## Cs2Ba2NpO6 [C2/m]
r2SCAN results
Np local moment: 1.04 μ_B

## La2RhGa3 [#69]
r2SCAN results
interband part of Im ε(ω) at a photon energy of 0.5 eV: 98
interband part of Im ε(ω) at a photon energy of 0.75 eV: 53
interband part of Im ε(ω) at a photon energy of 1 eV: 30
interband part of Im ε(ω) at a photon energy of 1.25 eV: 26
interband part of Im ε(ω) at a photon energy of 1.5 eV: 17
interband part of Im ε(ω) at a photon energy of 2 eV: 10

## V2NiPd [#123]
r2SCAN results
relative change in magnetic moment per unit volumetric strain, (dM/M)/(dV/V): 6.29
bulk modulus of elasticity: 184 GPa

## HfMn6Ge6 [#191]
r2SCAN results
Mn quadrupolar coupling constant CQ (absolute value): 39.6 MHz
highest ν_NQR(Mn): 11.6 MHz

## Sc2PtZn2 [#65]
r2SCAN results
wavelength of the dip in reflectivity: 410 nm
reflectance at the local minimum of the reflection spectrum: 35 %

## Y2Ni3AuGe4 [#115]
r2SCAN results
D(EF) with spin-orbit interaction: 0.43 per eV per atom

## KNaHgS2 [Cmme]
HSE06 results
calculated smallest valence-to-conduction band separation at the same k-point: 3.14 eV
bandgap calculated with spin–orbit coupling (SOC): 3.10 eV
calculated min. direct gap (incl. SOC): 3.14 eV

## ZnFe2V3O11 [#2]
r²SCAN+U shifted to the HSE06 gap results
calculated optical absorption onset relative to Eg: 0.03 eV
direct absorption onset at α = 10 μm⁻¹: 3.30 eV
coefficient of direct absorption for 589 nm light: 0.45 per μm
ideal solar cell efficiency for a 0.5 μm thick absorber with direct absorption only: 26.1 %